{"formula": "CH₂C(O)CHNCH adsorbed on the Cu (111) facet", "xc": "rev-vdW-DF2", "smallest bond length between C of the adsorbate and Cu of the surface [Å]": 1.97, "smallest bond length between O of the adsorbate and Cu of the surface [Å]": 2.06, "r_max(C–N), adsorbate-internal bonds [Å]": 1.35, "d_max(C-C) within the adsorbate [Å]": 1.48, "adsorbate C–O bond length [Å]": 1.31}